kagome Fe3Sn2 (R-3m) was studied in vdW-DF-cx, where its volume equals 15.6 A^3/atom.
Cs2Hg3S4 (No. 72) was studied in optB88-vdW, where its computed direct band gap equals 1.72 eV. As measured, it has a band gap of 2.81 eV (direct).